Calculated properties

| crystal | space group | case | method | remark | result |
|---|---|---|---|---|---|
| Rh2SrP2 | I4/mmm, tetragonal | neutral P-on-Rh antisite defect (PRh), simulation box of 25 atoms | DFT (r2SCAN) | - | mean radial shift ⟨Δr⟩ of the defect's first neighbours (negative if inward) 0.001 angstrom; max. displacement of host atoms 0.493 angstrom |
| Si6Ge5C | P31m, trigonal | - | DFT (PBEsol) | - | arithmetic mean of the Voigt and Reuss shear moduli 63.96 GPa; Young's modulus (Voigt–Reuss–Hill average) 156.6 GPa; excess enthalpy over a mechanical mixture of P63mc SiC and P63mc SiGe 103.4 meV per atom; ν (Hill average) 0.224; Vickers hardness (empirical model) 9.657 GPa; longitudinal wave speed c_L in a polycrystal 6.749 km/s |
| BiIn3Au12 | Amm2, orthorhombic | neutral Au-site vacancy (VAu) (site 4 of 7), simulation box of 32 atoms | DFT (PBEsol) | - | density of electronic states g(E) within roughly 0.4 eV on either side of the Fermi level 0.299 states/eV per atom |
| Cr6LaS8 | R-3, rhombohedral | Se substituting for S (SeS) (3-fold site), 1/16 substitution | DFT (r2SCAN) | - | a-axis length 8.800 angstrom; unit-cell parameter c 11.17 angstrom; average distance from the impurity site to the 3 nearest atoms 2.344 angstrom; relative change in volume per atom 1.024 % |
| Y2Rh3Si | P63/mmc | - | r²SCAN+SOC | - | density of electronic states g(E) within roughly 0.4 eV on either side of the Fermi level 0.496 states/eV per atom |
| NpLi2Na2O5 | Cm, monoclinic | Ag substituting for Na (AgNa) (site 1 of 2), 1/8 substitution | hybrid DFT (HSE06) | - | computed occupied-unoccupied gap 3.123 eV; cell spin magnetic moment 4 μB; maximum local spin moment 0.991 μB |
| Sr6ZnBi2 | P-62m | - | hybrid DFT (HSE06) | - | density of electronic states g(E) within roughly 0.2 eV on either side of the Fermi level 0.470 states/eV per atom |
| rock-salt uranium monoantimonide | - | - | TM | - | net magnetization 1.3 Bohr magnetons per atom |
| GaAuSc | P-62m, hexagonal | - | DFT (r2SCAN) | - | heat of formation -0.8 eV atom⁻¹ |
| Ag3Au2 | I4/mmm, tetragonal | Pt substituting for Ag (PtAg) (next to 4 Ag and 8 Au), 1/15 substitution | vdW-DF-cx | - | density of electronic states g(E) within roughly 0.4 eV on either side of the Fermi level 0.263 states/eV per atom |
| Sn2Ba2S3O3 | Fmmm, orthorhombic | - | SCAN | doubtful: it includes the strain energy of another functional's geometry | excess enthalpy over a mechanical mixture of Pm-3m BaSnO3 and Pm-3m BaSnS3 157.5 meV per atom |
| Ga2GeSe | I-42d, tetragonal | - | DFT (PBEsol) | - | C13 41.57 GPa; C33 88.98 GPa; C44 40.67 GPa; ν (Hill average) 0.264; longitudinal wave speed c_L in a polycrystal 4.424 km/s; transverse elastic wave velocity in the polycrystal 2.506 km/s |
| FeSb2F8 | C2/m | - | DFT (PBEsol) | - | atomic volume 15 A^3/atom |
| Y3Sc4N7 | I4mm | O substituting for N (site 7 of 7), 7.14% O | hybrid DFT (HSE06) | - | computed occupied-unoccupied gap 0.000 eV |
| TiZr3S4Se4 | Cm, monoclinic | - | r²SCAN+D3(BJ)-ATM | - | hole effective mass m_h* harmonically averaged over directions 0.291 m₀ |
| CuPd14Mn | P4/mmm, tetragonal | Pt substituting for Pd (PtPd) (site 4 of 5), 1/28 substitution | SevenNet-0 (machine-learned potential) | - | substitution energy E_sub -0.2 eV |
| Ga2SnBi2 | I4/mmm | - | DFT (PBEsol) | - | density of electronic states g(E) within roughly 0.4 eV on either side of the Fermi level 0.532 states/eV per atom |
| Ni7Sn8 | P2/m | neutral Ni vacancy (site 1 of 5), 30-atom cell, Ni-rich | BEEF-vdW | doubtful: it includes the strain energy of another functional's geometry | formation enthalpy 0.2 eV |
| Hg2SeTe | P-4m2, tetragonal | Br substituting for Se (BrSe), 1/8 substitution | DFT (r2SCAN) | - | a-axis length 4.567 angstrom; unit-cell parameter c 12.70 angstrom; average distance from the impurity site to the 4 nearest atoms 3.065 angstrom; relative change in volume per atom 2.100 % |
| GaO | Immm | (010) surface, 6.0 Å film | hybrid DFT (HSE06) | - | average distance from each atom to its closest neighbor 1.909 angstrom; height difference between the highest and lowest nuclei in the film 3.945 angstrom; smallest interatomic separation 1.890 angstrom |
| (11-20) CuCaAs surface | P-6m2, hexagonal | 4.1 Å thick film | hybrid DFT (HSE06) | doubtful: it includes the strain energy of another functional's geometry | surface energy σ 0.9 J/m² |
| TiB (titanium monoboride) | Cmcm, orthorhombic | (100) facet, 4.9 Å thick film | DFT (r2SCAN) | - | average distance from each atom to its closest neighbor 2.018 angstrom; height difference between the highest and lowest nuclei in the film 3.184 angstrom; smallest interatomic separation 1.718 angstrom |
| Bi2Sb2Se3Te3 | - | neutral Sb-on-Te antisite defect (SbTe) (6-fold site) in a sheet, 20-atom supercell, referenced to the pure elements | SevenNet-l3i5 (machine-learned potential) | - | formation enthalpy 0.9 eV |
| AlCoFe4 | P4/mmm, tetragonal | neutral Al-on-Fe antisite defect (AlFe) (14-fold site), 24-atom supercell, referenced to the pure elements | DFT (r2SCAN) | - | formation enthalpy -0.1 eV |